| formula | case | functional | remark | result |
|---|---|---|---|---|
| amorphous ternary oxide containing gallium and zinc in a mole ratio of 1 to 5 | O atom (bonded to 2 Ga and 1 Zn; 3.00 Å from the defect) at an O vacancy (charge 0; the missing O was bonded to 1 Ga and 3 Zn; nearest metals Zn at 1.6 Å, Ga at 1.6 Å, Zn at 2.4 Å, Zn at 2.4 Å and Ga at 3.2 Å) | HSE06 on r2SCAN geometries | such values missed their lab check; a learned potential made the glass | NQCC C_Q for ¹⁷O 5.88 MHz |
| α-Ga2O3:In (R-3c) with In_Ga on 6.25% of Ga sites, 2.6×10²¹ cm⁻³ | periodic array of neutral dopants, at the undoped r2SCAN lattice, no spin-orbit coupling | TASK on r2SCAN geometries | not checked against measurements | VBM energy of the doped crystal relative to the pristine VBM, after alignment at the host cores -0.010 eV; remaining spectral weight at the top of the valence band 97 %; In-projected weight of the valence-band edge 2.5 %; shift of the conduction band minimum on doping, referenced to the host atomic cores 0.004 eV; spectral weight retained by the conduction band edge 99 %; In contribution to the conduction band minimum 4.6 % |